Within DFT (r2SCAN), TlCuFeSe<sub>2</sub> [I-4m2, No. 119] is found to have a volume of 22 A^3/atom.
Ba2YAlO5 [P21/c] was studied in DFT (r2SCAN), where its volume equals 16 A^3/atom.